Compound; Space group; System; Theory; Result
Pb5Ir3O14; R-3m; -; DFT (r2SCAN); "shear modulus 76 GPa; Young's modulus 192 GPa"
AlPt2Y; P6_3/mmc, no. 194; -; DFT (r2SCAN); net moment 0.00 μB/atom
O4Pb2Th; I4/mmm, no. 139; -; r2SCAN+rVV10; volume 17.6 Å³/atom
Ac3BiS3; Cc, no. 9; -; r2SCAN+rVV10; volume 29.3 Å³/atom
(1 1 1) B2Os2Y surface; Fddd, no. 70; -; RPBE; adsorption energy of N by RPBE -1.03 eV
Rh2ZrSn; I4/mmm; (100) surface; DFT (r2SCAN); work function 4.00 eV
Al3N4Sc; Pm-3m, no. 221; -; hybrid DFT (HSE06); volume 9.1 Å³/atom
B9Mg2V4; Cmcm, no. 63; -; DFT (r2SCAN); net moment 0.00 μB/atom